We ran PBEsol+D4 on Rb2Li4PSb (Pmm2) and found that its electron band mass is 0.25 m0.

We ran AK13 on Cd2HgS2Te (I-4m2) and found that its electron band mass is 0.19 m0.

When CdKSb (P63/mmc) is calculated with mBJ, the electron band mass is 0.08 m0.

We ran PBEsol on Al3GaIn2Sb6 (C222) (remark: doubtful) and found that its electron band mass is 0.04 m0.

We ran LDA+U on Mg3In2Se6 (R3) and found that its electron band mass is 0.14 m0.

When AgSn2Br5 (C2/c) is calculated with PBEsol, the electron band mass is 0.52 m0.

We ran TASK on Zn2Sr2OSe2F2 (I4/mmm) and found that its electron band mass is 0.37 m0.

When Cs6Br5Cl (P-62m) is calculated with r2SCAN, the electron band mass is 0.40 m0.

When Ga3Al3Sb4As2 (P3m1) is calculated with WC (remark: doubtful: the gap is so narrow that the bands may be inverted), the electron band mass is 0.06 m0.

We ran vdW-DF3-opt1 on HfPbSc2O6 (R3) and found that its electron band mass is 1.06 m0.

We ran r2SCAN+D3(BJ) on Ga2Au2Se3S (Cm) and found that its electron band mass is 0.55 m0.

We ran PBEsol+D3(BJ) on KAsTe2 (R3m) and found that its electron band mass is 0.12 m0.

When Ga2SrO4 (Fd-3m) is calculated with mTASK, the electron band mass is 0.36 m0.

When AlSiO3 (P-31m) is calculated with LDA, the electron band mass is 1.17 m0.

We ran rVV10 on AgCaTeCl (R-3m) and found that its electron band mass is 0.24 m0.

We ran HSE06+D3(BJ) on AsS5F (P1) and found that its electron band mass is 0.67 m0.

We ran PBEsol on In3Tl2Cl2Br3 (Cm) (remark: doubtful) and found that its electron band mass is 0.26 m0.

When Sn4Pb2Se5Te (P3m1) is calculated with rev-vdW-DF2 (remark: doubtful: the gap is so narrow that the bands may be inverted), the electron band mass is 0.16 m0.

When ZnCaBaSb2 (Cmc21) is calculated with r2SCAN, the electron band mass is 0.28 m0.

When Al2InP3 (Imm2) is calculated with GLLB-SC (remark: doubtful), the electron band mass is 0.35 m0.

When PbZn3Se2Te2 (R3m) is calculated with PBEsol, the electron band mass is 0.47 m0.

When BaMg2H6 (P4/mmm) is calculated with PBEsol, the electron band mass is 0.38 m0.

When Cs4H4Se3S (Cm) is calculated with r2SCAN+D3(BJ)-ATM, the electron band mass is 0.39 m0.

When Ca4As2HI (R-3m) is calculated with PBEsol, the electron band mass is 0.57 m0.

We ran rVV10 on CdPbBr2I2 (C2/m) and found that its electron band mass is 0.33 m0.

When Zn2AgK3Se4 (Cm) is calculated with r2SCAN, the electron band mass is 0.23 m0.

We ran HSE06 on ScSbO3 (R3m) and found that its electron band mass is 0.58 m0.

When SnHfLaNaO6 (R3) is calculated with LDA, the electron band mass is 0.59 m0.

We ran LDA on KZrPO5 (C2/c) and found that its electron band mass is 1.38 m0.

When Cd3MgSeTe3 (Cm) is calculated with mBJ, the electron band mass is 0.18 m0.

When TeSe3O (P1) is calculated with r2SCAN, the electron band mass is 1.10 m0.

When Fr2AsIBr4 (I4mm) is calculated with r2SCAN+SOC, the electron band mass is 0.94 m0.